Computed values

## trigonal SrIrRhO6 (No. 149)
DFT (PBEsol) results
lowest optical phonon frequency at Γ (imaginary shown as negative): 116.8 cm-1

## InGa3P3Sb (R3m)
DFT (PBEsol) results
atomic volume: 23.4 Å3/atom